First-principles data

Compound; Case; Functional; Remark; Result
reactant complex of the gas-phase reaction MoH2Cp2 + SiF(OH)(OSiH3)2 → MoH(OSiF(OSiH3)2)Cp2 + H2; "singlet; second reactant: a molecular model of a silanol beside a fluoride; surface modeled: silica"; ωB97X-D3(BJ); -; "Mo–H distance (bond broken in the reaction) 1.67 Å; Mo–H Mayer BO (bond cleaved in the reaction) 0.80; H–O distance (bond broken in the reaction) 0.98 Å; H–O Mayer BO (bond cleaved in the reaction) 0.87; d(Mo–O) for the bond formed by the reaction 3.60 Å; Mayer bond order (MBO) of the Mo–O bond created during the reaction 0.00"
N2O adsorption on GaN(0001) covered by OH on 0.75 and H2O on 0.25 of the top Ga atoms; undissociated, 0.95 molecules/nm²; rev-vdW-DF2//r2SCAN+rVV10; "not checked against measurements; the slab has an unscreened polarization field; the surface is metastable, as it has a lower form"; ΔE_ads (negative means binding) -0.22 eV
amorphous InGaZnO4 slab bearing 6.9 OH per square nanometer of surface; band of the Mo-O stretch of O bonded to Mo (one mode per cell) at the reacting site after the step O-MoO2Cl* + H2O → O-MoO2(OH)* + HCl (earlier: MoO2Cl2 binds at O-H and loses Cl as HCl), simulation cell of 1.2 nm²; PBEsol; "not checked against measurements; one small patch, and a learned potential made the glass; the product may have lower forms; rough, from few k-points"; I_IR per cell (in-plane, x + y) 780 km/mol
clean InN (10-10) facet; neutral Sn atom on In's site, surface supercell of 1.61 nm²; RPBE//r2SCAN+rVV10; r2SCAN+rVV10 missed its lab check; "surface segregation energy from the 6th atomic layer, negative if favorable 0.09 eV; ΔE_seg(L6→L2), negative for favourable segregation -0.40 eV; segregation energy, 6th atomic layer → 3rd atomic layer (negative = favourable) 0.07 eV; energy of the atom in the fourth layer relative to the sixth layer -0.10 eV"
gaseous B(GeH3)Cl2; name: dichloro(germyl)borane; G0W0@ωB97X-D3(BJ)//ωB97X-D3(BJ); not checked against measurements; "BE of occupied level 9 (levels counted from the highest, degeneracies grouped) 25.6 eV; BE of occupied level 10 (levels counted from the highest, degeneracies grouped) 26.6 eV"
hexagonal wurtzite Zn0.67Mg0.33O having Na on 8.33% of its cation sites and compensating vacancies on 4.17% of its O sites; 0 GPa, Zn28Mg16Na4O46 quasirandom supercell, single configuration, one polar domain; r2SCAN+rVV10; not checked against measurements; "piezoelectric tensor component e33 1.50 C/m2; piezoelectric tensor component e31 -0.45 C/m2; piezoelectric tensor component e15 -0.49 C/m2; effective e31 of a clamped film -1.31 C/m2"
polar orthorhombic (Pca21) Hf0.75Zr0.25O2 with Mg on 6.25% of the cation sites and compensating vacancies on 3.12% of the O sites; zero stress, single Hf23Zr7Mg2O62 SQS cell, homogeneous polarization switching with polar and spacer layers interchanged; r2SCAN+rVV10; -; "average anion displacement during polarization switching, measured against the cations 0.498 Å; path-averaged Z* per anion -1.96 e"
Al1 N1; Mn substituting for Al (Mn_{Al}), charge +2, spin 1, about C3v symmetry, nucleus: Al with 4 N at 1.86 to 2.00 Å, 3.1 Å from the atom with the most spin, mean of 3 alike; DD-PBE0 on HSE06 geometries; the isotropic part lacks core polarization; "isotropic hyperfine parameter a for ²⁷Al 7.34 MHz; ²⁷Al dipolar hyperfine coupling b (A_∥ = a_iso + 2b) 1.16 MHz"